With DFT (PBEsol), we obtain for tetragonal Zr<sub>2</sub>ScFe<sub>2</sub>Cu (I4mm, tetragonal) a computed energy band gap of 0.00 eV. With hybrid DFT (HSE06), we obtain for hexagonal YIrAl (P-62m, hexagonal) a computed energy band gap of 0.00 eV. With r²SCAN-L, we obtain for orthorhombic Fe<sub>5</sub>Pt<sub>4</sub>Pd (Pmmm, orthorhombic) a computed energy band gap of 0.00 eV. Calculations on orthorhombic ordered LaGe<sub>0.25</sub>Si<sub>0.75</sub> (Pmm2, orthorhombic) ((001) plane strained biaxially by +1.5%) with HISS yield a computed energy band gap of 0.00 eV. With DFT-LDA, we obtain for trigonal Pd<sub>9</sub>HfPb<sub>2</sub> (P-3m1, trigonal) a computed energy band gap of 0.00 eV. Calculations on trigonal RhSn<sub>4</sub> (P3<sub>1</sub>21, trigonal) (at p = 2 GPa) with hybrid DFT (HSE06) yield a computed energy band gap of 0.00 eV. With DD-r²SCANH, we obtain for C10H4O2Se4 (P-1) (on the lattice of C10H4O2S4) a computed energy band gap of 1.87 eV. Calculations on rhombohedral lithium thioantimonate(III) (Li<sub>3</sub>SbS<sub>3</sub>) (R-3, rhombohedral) ((0001) plane strained biaxially by +2%) with hybrid DFT (HSE06) yield a computed energy band gap of 2.83 eV. Calculations on monoclinic C<sub>8</sub>H<sub>7</sub>SbTe<sub>2</sub> (P2<sub>1</sub>, monoclinic) ((001) plane strained biaxially by -0.5%) with HSE06+D3(BJ) yield a computed energy band gap of 1.06 eV. With DFT (PBEsol), we obtain for rhombohedral CsDyS<sub>2</sub> (R-3m, rhombohedral) a computed energy band gap of 0.00 eV. With evGW0@r²SCAN, we obtain for trigonal AlGeTe<sub>3</sub> (P-31m, trigonal) (at the lattice parameters of InGeTe<sub>3</sub>) a computed energy band gap of 1.53 eV. Calculations on tetragonal LaPtAuGa<sub>2</sub> (P4/nmm, tetragonal) with WC yield a computed energy band gap of 0.00 eV.